Formula & Space group & Case & Theory & Remark & Result \\
\hline
RbKO2 & C2/c & +0.75% uniaxial strain along [001] & PET-MAD-S 1.6+D3(BJ) (machine-learned potential) & without LO-TO splitting & highest-frequency Γ mode without LO–TO splitting 877 cm⁻¹ \\
Ti2SiGeO8 & I-4m2 & on the lattice of Sn2SiGeO8 & B3PW91 & - & calculated bandgap energy 4.09 eV \\
B5N4Sb & Imm2, no. 44 & - & PET-OMat-S (machine-learned potential) & - & formation energy -0.28 eV/atom \\
Pt5Ag3 & R-3m & on the lattice of Pt5Pd3 & DFT (LDA) & - & electronic density of states near the Fermi level (within about 0.2 eV) 0.718 states/eV per atom \\